Within r²SCAN, Zr6IrZn5 (space group Cmmm) is found to have a ρ × λ (worst axis) of 32.8 ×10⁻¹⁶ Ω m².